Simulation summary

r2SCAN run on LiMnIrO6 (space group No. 149), (11-20) surface plane, film thickness 5.0 Å finished: ionization potential = 6.97 eV
r2SCAN run on Pb3S2Se (space group No. 71), (100) surface plane, film thickness 10.5 Å finished: ionization potential = 4.45 eV
HISS run on HNiOCl (space group R3m), (010) surface, 6.5 Å film finished: ionization potential = 8.23 eV
LDA run on ScAlO3, (010) slab, roughly 8 angstroms thick, using the ordered phase's crystallographic axes, outermost scandium atoms replaced by yttrium finished: ionization potential = 5.06 eV